With DFT (PBEsol), we obtain for tetragonal K<sub>2</sub>LiOCl [No. 123] an ε(0) of 8.
With DFT (r2SCAN), we obtain for trigonal BaPbBO<sub>3</sub>Br [No. 143] (+2.4% biaxial strain parallel to (0001)) an ε(0) of 9.
Calculations on rhombohedral SrNa<sub>6</sub>F<sub>8</sub> (strontium sodium fluoride) [No. 148] with DFT (PBEsol) yield an ε(0) of 6.
With DFT (PBEsol), we obtain for monoclinic Au<sub>2</sub>AsPO<sub>8</sub> [No. 5] (+1.2% axial strain in the [010] direction) an ε(0) of 6.
With DFT (r2SCAN), we obtain for tetragonal Cs<sub>2</sub>SeCl<sub>4</sub>Br<sub>2</sub> [No. 139] (+1.5% biaxial strain parallel to (001)) an ε(0) of 7.
Calculations on AlSe [Pnnm] with r2SCAN+D4 yield an ε(0) of 9.
With r2SCAN+D3(BJ), we obtain for tetragonal Na<sub>2</sub>CdTiO<sub>4</sub> (sodium cadmium titanium oxide) [No. 82] an ε(0) of 7.
With DFT (r2SCAN), we obtain for monoclinic MgGaInSe<sub>2</sub>Te<sub>2</sub> [No. 5] an ε(0) of 10.